{"formula": "low-density a-InGaZnO4 model with ρ = 4.75 g·cm⁻³", "case": "O atom (neighbours Ga at 1.84 Å (which has 4 O), Ga at 1.88 Å (3 O), In at 2.16 Å (5 O); 2.53 Å from the defect) at an O vacancy holding one H (charge 0; as H on metal; the missing O was bonded to 2 In and 1 Ga; nearest metals Ga at 1.8 Å, In at 2.2 Å, In at 2.4 Å, Ga at 3.3 Å and Zn at 3.3 Å)", "xc": "DFT (r2SCAN)", "remark": "a learned potential made the glass; it may ionize in a larger cell; this form is never the stable one in HSE06", "s-like net spin within the atom's PAW radius [electrons]": 0.019, "spin-up minus spin-down p occupancy of the atom's PAW sphere [electrons]": 0.044}
{"formula": "amorphous Ga2O3", "case": "Ga atom (neighbours O at 1.82, 1.86 and 1.93 Å; nearest metal Ga at 2.78 Å; 1.76 Å from the defect) with the most spin in its sphere at an O vacancy (charge +1; the missing O was bonded to 2 Ga; nearest metals Ga at 1.8 Å, Ga at 1.9 Å, Ga at 2.6 Å, Ga at 3.6 Å and Ga at 3.6 Å)", "xc": "LAK on r2SCAN geometries", "remark": "a learned potential made the glass; the structure isn't a minimum in HSE06; this form is never the stable one in HSE06", "s-like net spin within the atom's PAW radius [electrons]": 0.108, "spin-up minus spin-down p occupancy of the atom's PAW sphere [electrons]": 0.117, "d component of the site-projected spin magnetisation (PAW sphere) [electrons]": 0.002}